Computed values

Si-doped BAs (F-43m, 5.7×10²⁰ cm⁻³, 1.56% of As sites substituted), non-SOC calculation, ordered array of neutral impurities, host at its undoped r2SCAN lattice constants
functional: LAK on r2SCAN geometries
remark: not checked against measurements
rms hole–impurity matrix element times supercell volume at momentum transfer 0.57 Å⁻¹, 0.35 eV from the band edge: 27 eV Å³

Zn-doped SiGe (F-43m, 6.25% of Ge sites substituted, 1.5×10²¹ cm⁻³), ordered alloy phase, periodic dopants in the neutral charge state, undoped r2SCAN lattice vectors, spin-orbit effects omitted
functional: DFT-r2SCAN
remark: not checked against measurements
rms hole–impurity matrix element times supercell volume at momentum transfer 0.80 Å⁻¹, 0.36 eV from the band edge: 160 eV Å³